DFT results

With LDA, we obtain for N3 Nb1 Ta1 V1 (P3m1) a density of states N(E) averaged over approximately E_F ± 0.4 eV of 0.154 states/eV per atom.
With PBEsol, we obtain for the C1 N1 Ta1 Ti1(11-20) surface (R3m) (9.2 Å film) a ⟨d_NN⟩ of 2.083 angstrom, a geometric slab thickness excluding atomic radii of 7.739 angstrom and a minimum interatomic distance of 1.993 angstrom.
Calculations on the (11-20) surface of MgY2C2 (P-6m2) (5.6 Å film) with LDA yield a vacuum work function of 3.5 eV.
Calculations on a neutral O vacancy in a sheet of PbO (36-atom cell) with r²SCAN yield an E_vac − E_CBM of 1.9 eV.
With PBE+D3(BJ), we obtain for a sheet of TiSnS4 (C2/m) (2 layers) an energy of cleavage of 0.4 J/m².
With PBEsol, we obtain for the Au2 K1 Li1 S2(010) surface (Amm2) (14.7 Å film) (remark: doubtful: the cells may differ in a second way, such as a distortion that only some of them made, so their differences needn't come from the stated change) an ionisation energy of 4.7 eV.
Calculations on Pb1 Te3 Ti1 (R3m) with rev-vdW-DF2 yield a unit-cell parameter a of 4.010 angstrom, a c of 32.80 angstrom, a density of 6.957 g/cm^3, a ⟨d_NN⟩ of 2.876 angstrom and an average layer spacing d_avg of 10.93 angstrom.
With PBEsol, we obtain for a neutral O vacancy defect (v_O) in a sheet of F2 O2 W1 (20-atom cell) an out-of-plane distance between the outermost atoms of 4.026 angstrom and a largest displacement of a host atom of 2.321 angstrom.